DFT results

Sn₂SiGeO₈ (space group I4̄m2, no. 119) was studied in r2SCAN+D3(BJ)-ATM, where its cell volume per atom equals 10.9 Å³ per atom. Within PET-OMAD-S (machine-learned potential), La₂Pd₂PBiO₂ (space group P4mm, no. 99) (at 5 gigapascals) is found to have a cell volume per atom of 17.9 Å³ per atom. the Li-Ta-Ir-Ga compound LiTaIrGa (space group F4̄3m, no. 216) was studied in GGA-PBEsol, where its cell volume per atom equals 14.1 Å³ per atom. the zirconium silicide ZrSi₇ (space group Fm3̄m, no. 225) was studied in HSE, where its cell volume per atom equals 15.0 Å³ per atom. ordered In₀.₅Al₀.₅P (space group P4̄m2, no. 115) (at 1 gigapascals) was studied in r²SCAN, where its cell volume per atom equals 22.7 Å³ per atom. Within GGA-PBEsol, PbSiO₄ (space group Cmmm, no. 65) is found to have a cell volume per atom of 10.8 Å³ per atom. Within r²SCAN, Be2SnGeBi2As2 (space group C2) is found to have a cell volume per atom of 25.1 Å³ per atom. In5AlAs3Sb3 (space group P3m1) was studied in vdW-DF3-opt2, where its cell volume per atom equals 31.2 Å³ per atom.